Computed values

r²SCAN+rVV10 gives the Sr-Pt-Zn compound Sr2PtZn (P63/mmc) a calculated density of 5.57 g/cm3, a formation energy with respect to competing phases of -19 meV/atom, a crystal binding energy relative to isolated atoms of 3.53 eV per atom and a DOS at the Fermi level of 0.54 per eV per atom.
DFT-r2SCAN gives strontium gallium oxide (Sr3GaO) (Imma) a calculated density of 4.32 g/cm3, a formation energy with respect to competing phases of 20 meV/atom, a crystal binding energy relative to isolated atoms of 3.59 eV per atom and a DOS at the Fermi level of 0.38 per eV per atom.
r²SCAN+rVV10 predicts that cesium magnesium selenide (Cs2MgSe2) (Ibam) has a calculated density of 4.06 g/cm3, a formation energy with respect to competing phases of -33 meV/atom and a crystal binding energy relative to isolated atoms of 3.25 eV per atom.
DFT (LDA) predicts that Mo2RuB2 (P4/mbm) has a calculated density of 9.79 g/cm3, a formation energy with respect to competing phases of 102 meV/atom and a DOS at the Fermi level of 0.59 per eV per atom.
r²SCAN+rVV10 gives calcium yttrium oxide (CaY2O2) (I4/mmm) a calculated density of 3.19 g/cm3, a formation energy with respect to competing phases of 85 meV/atom, a crystal binding energy relative to isolated atoms of 5.85 eV per atom and a DOS at the Fermi level of 0.57 per eV per atom.
r²SCAN+rVV10 gives TaMoTe3I (Pmmn) a calculated density of 8.19 g/cm3 and a crystal binding energy relative to isolated atoms of 4.23 eV per atom.
r²SCAN+rVV10 gives NiPdF8 (C2) a calculated density of 4.69 g/cm3, a formation energy with respect to competing phases of -7 meV/atom and a crystal binding energy relative to isolated atoms of 3.15 eV per atom.
DFT-PBEsol predicts that Mo3Re2C (P4132) has a calculated density of 13.81 g/cm3, a formation energy with respect to competing phases of 75 meV/atom and a DOS at the Fermi level of 0.85 per eV per atom.
r²SCAN+rVV10 predicts that TlIn3(BO3)4 (R-3c) has a calculated density of 6.11 g/cm3, a formation energy with respect to competing phases of 3 meV/atom and a crystal binding energy relative to isolated atoms of 5.67 eV per atom.
DFT-r2SCAN gives scandium aluminum carbide (ScAl3C3) (P63/mmc) a calculated density of 3.32 g/cm3 and a crystal binding energy relative to isolated atoms of 5.87 eV per atom.
DFT-r2SCAN predicts that Ta4CN3 (Fdd2) has a calculated density of 14.78 g/cm3, a crystal binding energy relative to isolated atoms of 7.82 eV per atom and a DOS at the Fermi level of 0.441 per eV per atom.
r²SCAN+rVV10 predicts that calcium scandium indium sulfide (CaSc4In2S8) (Pm) has a calculated density of 3.44 g/cm3 and a crystal binding energy relative to isolated atoms of 5.14 eV per atom.
DFT-r2SCAN gives lead copper oxide (PbCu2O4) (I41/a) a calculated density of 7.92 g/cm3, a formation energy with respect to competing phases of 27 meV/atom, a crystal binding energy relative to isolated atoms of 3.96 eV per atom and a DOS at the Fermi level of 0.31 per eV per atom.
DFT-r2SCAN gives Na5Nd4Au(BO3)6 (Cm) a calculated density of 4.98 g/cm3 and a formation energy with respect to competing phases of 28 meV/atom.
DFT-r2SCAN gives actinium gallium nitride (AcGaN2) (P4/nmm) a calculated density of 9.13 g/cm3 and a crystal binding energy relative to isolated atoms of 4.87 eV per atom.
r²SCANh predicts that Ag24TeS7Br8 (P-1) (spin polarisation off) has a calculated density of 6.44 g/cm3.
r²SCAN+rVV10 gives TlInO2 (R32) a calculated density of 7.92 g/cm3, a formation energy with respect to competing phases of 165 meV/atom and a crystal binding energy relative to isolated atoms of 3.96 eV per atom.
DFT-r2SCAN predicts that calcium cobalt boride (CaCo4B) (P6/mmm) has a calculated density of 6.30 g/cm3, a formation energy with respect to competing phases of 118 meV/atom, a crystal binding energy relative to isolated atoms of 4.57 eV per atom and a DOS at the Fermi level of 1.06 per eV per atom.
Experiment gives Fe3Si (Fm-3m) a density of 7.25 g/cm³ (D0_3, from lattice parameters). DFT-r2SCAN predicts that Fe3Si (Fm-3m) has a calculated density of 7.31 g/cm3, a formation energy with respect to competing phases of 15 meV/atom, a crystal binding energy relative to isolated atoms of 4.87 eV per atom and a DOS at the Fermi level of 0.69 per eV per atom.
DFT-r2SCAN predicts that the Zr-W-Re compound Zr3WRe5 (Cmcm) has a calculated density of 14.60 g/cm3, a formation energy with respect to competing phases of -1 meV/atom, a crystal binding energy relative to isolated atoms of 7.34 eV per atom and a DOS at the Fermi level of 0.87 per eV per atom.
Experiment gives Mo2C (Pbcn) a density of 9.18 g/cm³ (β, orthorhombic). Experiment gives Mo2C (β, hexagonal, P63/mmc) a cohesive energy of 7.18 eV per atom (atomization energy from thermochemical data at 298 K). DFT-r2SCAN predicts that molybdenum hemicarbide (Pbcn) has a calculated density of 9.09 g/cm3, a formation energy with respect to competing phases of -27 meV/atom, a crystal binding energy relative to isolated atoms of 6.42 eV per atom and a DOS at the Fermi level of 0.52 per eV per atom.
DFT-r2SCAN predicts that titanium copper gold silicide (Ti2CuAuSi2) (Pmc21) has a calculated density of 7.79 g/cm3, a formation energy with respect to competing phases of 22 meV/atom, a crystal binding energy relative to isolated atoms of 4.86 eV per atom and a DOS at the Fermi level of 0.65 per eV per atom.
DFT-r2SCAN gives vanadium platinum nitride (VPt2N) (R3m) a calculated density of 15.63 g/cm3, a formation energy with respect to competing phases of 81 meV/atom, a crystal binding energy relative to isolated atoms of 5.80 eV per atom and a DOS at the Fermi level of 0.84 per eV per atom.
r²SCAN+rVV10 gives CsBa12O12 (Fmmm) a calculated density of 5.01 g/cm3, a formation energy with respect to competing phases of 92 meV/atom, a crystal binding energy relative to isolated atoms of 5.09 eV per atom and a DOS at the Fermi level of 0.06 per eV per atom.
DFT-r2SCAN gives iridium zinc telluride (Ir2ZnTe) (P4/nmm) a calculated density of 12.19 g/cm3, a formation energy with respect to competing phases of 164 meV/atom, a crystal binding energy relative to isolated atoms of 4.62 eV per atom and a DOS at the Fermi level of 0.36 per eV per atom.
r²SCAN+rVV10 gives Se5S (C2) a calculated density of 4.46 g/cm3, a formation energy with respect to competing phases of 9 meV/atom and a crystal binding energy relative to isolated atoms of 2.76 eV per atom.
DFT-r2SCAN predicts that ZnTa2O6 (R3) has a calculated density of 7.97 g/cm3 and a formation energy with respect to competing phases of 45 meV/atom.
r²SCAN+U gives CsFe4Al7O17 (P63/mmc) a calculated density of 4.04 g/cm3 and a formation energy with respect to competing phases of 14 meV/atom.
Experimentally, AlCl3 (C2/m) has a cohesive energy of 333.6 kcal/mol. Experimentally, AlCl3 (D015, C2/m) has a density of 2.44 g/cm³. DFT-r2SCAN gives AlCl3 (C2/m) (no spin) a calculated density of 2.37 g/cm3 and a crystal binding energy relative to isolated atoms of 3.65 eV per atom.
r²SCAN+rVV10 predicts that KSr5Ca5GdZn6Bi12 (Cm) has a calculated density of 6.68 g/cm3, a formation energy with respect to competing phases of 8 meV/atom and a crystal binding energy relative to isolated atoms of 3.02 eV per atom.
r²SCAN+rVV10 gives LiHgZnInS4 (I-4) a calculated density of 4.80 g/cm3 and a crystal binding energy relative to isolated atoms of 3.23 eV per atom.
DFT-r2SCAN gives ordered Hf1.5Ti0.5ON2 (Ibca) a calculated density of 9.22 g/cm3, a formation energy with respect to competing phases of 83 meV/atom and a crystal binding energy relative to isolated atoms of 7.24 eV per atom.